DFT results

BaTcBr6 in C2/m
functional: r²SCAN+rVV10
quadrupole coupling size (Tc): 2.35 MHz
highest NQR line (Tc): 0.390 MHz

CsCu4Se3 in P4/mmm
functional: r2SCAN
quadrupole coupling size (Cu): 19.2 MHz
highest NQR line (Cu): 9.68 MHz

Zn3RuMg2 in R-3m, rhombohedral
functional: r2SCAN
quadrupole coupling size (Ru): 48.9 MHz
highest NQR line (Ru): 14.7 MHz
field gradient Vzz (Zn): -11.0 ×10²¹ V/m²
field gradient's asymmetry (Zn): 0.04
quadrupole coupling size (Zn): 32.6 MHz
highest NQR line (Zn): 9.77 MHz

strontium disulfide in I4/mcm, tetragonal
functional: r2SCAN
quadrupole coupling size (S): 44.7 MHz
highest NQR line (S): 22.3 MHz

MoCoSeO6 in P21212, orthorhombic
functional: r²SCAN+U+rVV10
quadrupole coupling size (Mo): 4.21 MHz
highest NQR line (Mo): 1.23 MHz
field gradient Vzz (Se): -36.4 ×10²¹ V/m²
field gradient's asymmetry (Se): 0.55

Ga2Ni2Mg in P4/mbm, tetragonal
functional: r2SCAN
quadrupole coupling size (Ni): 7.05 MHz
highest NQR line (Ni): 3.67 MHz
field gradient Vzz (Ga): -3.34 ×10²¹ V/m²
field gradient's asymmetry (Ga): 0.83
quadrupole coupling size (Ga): 13.8 MHz
highest NQR line (Ga): 7.66 MHz

ZnCrTeO6 in P-31c
functional: r2SCAN
quadrupole coupling size (O): 6.92 MHz
highest NQR line (O): 1.90 MHz

MgCoSn4 in P4/mmm
functional: r2SCAN
quadrupole coupling size (Co): 0.940 MHz
highest NQR line (Co): 0.201 MHz
field gradient Vzz (Sn): 14.0 ×10²¹ V/m²
field gradient's asymmetry (Sn): 0.16

CdYCaNaF8 in I-4m2, tetragonal
functional: r2SCAN
quadrupole coupling size (Ca): 0.108 MHz
highest NQR line (Ca): 0.023 MHz
field gradient Vzz (Y): -1.18 ×10²¹ V/m²
field gradient's asymmetry (Y): 0.00
field gradient Vzz (Cd): -0.047 ×10²¹ V/m²
field gradient's asymmetry (Cd): 0.00

Pd2Au5In in Pbam
functional: r2SCAN
quadrupole coupling size (In): 122 MHz
highest NQR line (In): 20.3 MHz

CuY2Sb in Amm2, orthorhombic
functional: r2SCAN
quadrupole coupling size (Sb): 99.7 MHz
highest NQR line (Sb): 29.3 MHz

MoPdPt in Pmmn
functional: r2SCAN
quadrupole coupling size (Pd): 53.5 MHz
highest NQR line (Pd): 15.2 MHz

CH5N5O6PbS in P-1
functional: r²SCAN+rVV10
quadrupole coupling size (S): 34.7 MHz
highest NQR line (S): 17.9 MHz

AuK2Sb in Cmcm, orthorhombic
functional: r²SCAN+rVV10
quadrupole coupling size (Sb): 193 MHz
highest NQR line (Sb): 57.9 MHz

VTaAlO6 in P42nm, tetragonal
functional: r²SCAN+U
quadrupole coupling size (Ta): 1188 MHz
highest NQR line (Ta): 254 MHz
field gradient Vzz (V): 7.93 ×10²¹ V/m²
field gradient's asymmetry (V): 0.02
quadrupole coupling size (V): 9.98 MHz
highest NQR line (V): 2.14 MHz

Zr2V3Mn in R-3m
functional: r2SCAN
quadrupole coupling size (V): 1.42 MHz
highest NQR line (V): 0.301 MHz
field gradient Vzz (Mn): -1.84 ×10²¹ V/m²
field gradient's asymmetry (Mn): 0.00
quadrupole coupling size (Mn): 14.7 MHz
highest NQR line (Mn): 4.40 MHz

KCuZrCl6 in P-31c
functional: r²SCAN+rVV10
quadrupole coupling size (Cu): 6.36 MHz
highest NQR line (Cu): 3.18 MHz
field gradient Vzz (Zr): -0.54 ×10²¹ V/m²
field gradient's asymmetry (Zr): 0.00
quadrupole coupling size (Zr): 2.31 MHz
highest NQR line (Zr): 0.693 MHz

ZnCoFe14 in Cmmm, orthorhombic
functional: r2SCAN
quadrupole coupling size (Zn): 3.29 MHz
highest NQR line (Zn): 0.964 MHz

Ba2B2O5 in Immm
functional: r2SCAN
quadrupole coupling size (B): 2.47 MHz
highest NQR line (B): 1.28 MHz

Co2SrGeAs in I4mm, tetragonal
functional: r2SCAN
quadrupole coupling size (Co): 29.1 MHz
highest NQR line (Co): 6.12 MHz
field gradient Vzz (Ge): 11.2 ×10²¹ V/m²
field gradient's asymmetry (Ge): 0.13
quadrupole coupling size (Ge): 53.0 MHz
highest NQR line (Ge): 8.83 MHz

ordered Ba0.5Sr0.5Zn2 in Imm2, orthorhombic
functional: r2SCAN
quadrupole coupling size (Sr): 14.4 MHz
highest NQR line (Sr): 2.34 MHz

C19H14BrNO5 in P21, monoclinic
functional: r²SCAN+rVV10
quadrupole coupling size (Br): 559 MHz
highest NQR line (Br): 280 MHz

GaIrGe2 in Cmcm, orthorhombic
functional: r2SCAN
quadrupole coupling size (Ge): 25.0 MHz
highest NQR line (Ge): 4.10 MHz

Ti6ON2 in P-31m, trigonal
functional: r2SCAN
quadrupole coupling size (O): 0.336 MHz
highest NQR line (O): 0.101 MHz
field gradient Vzz (N): -0.16 ×10²¹ V/m²
field gradient's asymmetry (N): 0.00
quadrupole coupling size (N): 0.081 MHz
highest NQR line (N): 0.061 MHz